Simulation summary

With HSE06, we obtain for NaS2Zr in R-3m, no. 166 a calculated band gap of 0.00 eV.
With HSE06, we obtain for Cs2Se4TlV in I-42m, no. 121 a calculated widest gap near the Fermi level of 2.582 eV and a calculated gap between filled and empty levels of 2.582 eV.
With r2SCAN, we obtain for CoNi2 in C2/c, no. 15 a density of states within about 0.2 eV of the Fermi level of 0.890 states/eV per atom, a spin polarisation near the Fermi level of -69.10 % and a largest spin moment on one atom of 2.010 μB.
Calculations on As4BeCdPbSn in I-4, no. 82 with r2SCAN yield a volume of 25.8 Å³/atom.
With PET-OMAD-S (machine-learned potential), we obtain for AuCoO2 in P63/mmc, no. 194 a volume of 10.7 Å³/atom.
Calculations on a F8Fe2Hf(110) slab in I-42m, no. 121 (film thickness 7.0 Å) with HSE06 yield a mean distance to the nearest neighbour of 1.994 Å, a distance between the film's outermost nuclei of 7.535 Å and a shortest distance between two atoms of 1.900 Å.
Calculations on a neutral interstitial H atom in Cs2LiO4P in Cmc21, no. 36 (supercell size: 32 atoms) with r2SCAN (remark: doubtful: the cell's symmetry or starting geometry may have kept it from a lower structure) yield a largest shift of a host atom of 0.766 Å.
With PBEsol, we obtain for AuSr4Zn3 in Pmm2, no. 25 a density of states within about 0.4 eV of the Fermi level of 0.787 states/eV per atom.
With LAK, we obtain for a H6LiNa2Rh(110) slab in Fm-3m, no. 225 (film thickness 10.2 Å) a calculated smallest direct gap of 3.316 eV.
Calculations on a sheet of YFBr2 in Immm (4 layers) with r2SCAN yield a calculated band gap of 4.17 eV.
With PBEsol, we obtain for a NiSiZr(001) slab in I4/mmm, no. 139 (film thickness 6.5 Å) a work function of 3.07 eV.
With optB86b-vdW, we obtain for an isolated sheet of NbS3Te3W2 in Cm, no. 8 (layer count 3) a density of states within about 0.2 eV of the Fermi level of 0.422 states/eV per atom.
With WC, we obtain for the (110) surface of Ni2Cu in C2/c (10.7 Å film) a density of states within about 0.2 eV of the Fermi level of 1.546 states/eV per atom, a spin polarisation near the Fermi level of -73.97 % and a largest spin moment on one atom of 0.613 μB.
Calculations on a Se-for-P substitution (next to 2 Al and 2 B) in AlAsB2P2 in C2, no. 5 (1 out of 12) with PET-OMat-S (machine-learned potential) yield a substitution energy of 0.59 eV.
With HSE06, we obtain for a Ti-for-I substitution (site 2 of 2) in a sheet of I4InLiO12 (1 out of 8) (remark: doubtful) an electron affinity of 4.54 eV.
Calculations on Ba3Cu4Sb4 in C2/m with HISS yield a calculated band gap of 0.00 eV.